## monoclinic CrPSe$_{3}$ [C2/m]
DFT-PBE results
D$_{calc}$: 4.19 g/cm³
energy relative to competing phases: 56 meV atom⁻¹
atomisation energy per atom: 3.37 eV/atom
Fermi-level density of states: 0.30 per eV per atom

## monoclinic PaPtGe [Cm], without spin polarization
DFT-r2SCAN results
cell volume per atom: 20 Å³ per atom

## TaCrSi [Pnma]
DFT-r2SCAN results
D$_{calc}$: 10.03 g/cm³
energy relative to competing phases: -14 meV atom⁻¹
atomisation energy per atom: 5.82 eV/atom
Fermi-level density of states: 0.22 per eV per atom

## orthorhombic Ba$_{4}$FeO$_{5}$ [Pmmm]
r2SCAN+U results
theoretical minimum direct band gap: 1.24 eV